- ordered BeCd₀.₂₅Zn₀.₇₅Te₂ (P3m1, no. 156): HSE06 hybrid DFT calculated largest energy gap near the Fermi level 2.149 eV, calculated occupied-unoccupied gap 2.149 eV
- BeCdSe₂ (Pmc2₁, no. 26): HSE06 hybrid DFT calculated largest energy gap near the Fermi level 2.498 eV, calculated occupied-unoccupied gap 2.498 eV
- SiC2N4 (Pn-3m), Cu substituting for Si, 1 in 4: GGA-PBEsol calculated largest energy gap near the Fermi level 3.662 eV, calculated occupied-unoccupied gap 0.000 eV
- CsCrTe₂ (R3m, no. 160), neutral Cs vacancy defect (Vac_{Cs}), 28-site supercell: GGA-PBEsol (remark: doubtful: the moment doesn't fit the electron count, so bands are partly filled on this k-mesh) calculated largest energy gap near the Fermi level 0.635 eV, calculated occupied-unoccupied gap 0.000 eV